[GFN1-xTB (tight binding)] Al3PAs2 in I-4m2, no. 119: lowest zone-center optical phonon frequency (negative if imaginary) = 62.21 cm^-1
[DFT-PBEsol] Re2CoGa intermetallic in F-43m, no. 216: elastic constant C12 = 263.1 GPa, elastic constant C44 = 112.5 GPa, maximum local spin moment = 1.312 μ_B, Poisson's ratio (Voigt–Reuss–Hill average) = 0.401
[r²SCAN+SOC] LaZnGe (lanthanum zinc germanide) in P-6m2, no. 187: DOS within ~0.4 eV of EF = 0.573 states/eV per atom
[mBEEF] YNiAs (yttrium nickel arsenide) in P6_3mc, no. 186, fixed YPdAs cell: DOS within ~0.2 eV of EF = 0.317 states/eV per atom
[DFT-HSE06] ZrAgCu4 in F-43m: volume = 14 Å3/atom
[r²SCAN+D3(BJ)] Ca2Rh3As in R-3m: DOS within ~0.2 eV of EF = 0.473 states/eV per atom
[SG4] LuSi2TaO8 in I-4m2, no. 119: computed bandgap energy = 3.5 eV
[HISS] Mg2CdZnSeS3 in Cm (remark: doubtful: it includes the strain energy of another functional's geometry): Mg2CdZnSe4–Mg2CdZnS4 mixing energy (Cm endmembers as reference) = 4.705 meV atom⁻¹
[LDA (VWN)] BiAsSe3 in R3m, no. 160, pressure: 3 GPa: computed direct gap Eg,dir = 0.285 eV
[DD-RSH-CAM+SOC] Li2SiTeO6 in R3: computed direct gap Eg,dir = 7.979 eV
[DFT-HSE06] In3AlGa2Sb6 in P31m: volume = 32 Å3/atom
[HSE06+D3] Br2ICl in C2/m, no. 12, +3% biaxial (001) strain at constant perpendicular cell length: mean nearest-neighbor separation = 2.509 Å, shortest Br–X distance (X in the first shell) = 2.379 Å, d_max from Br to its first coordination shell = 2.716 Å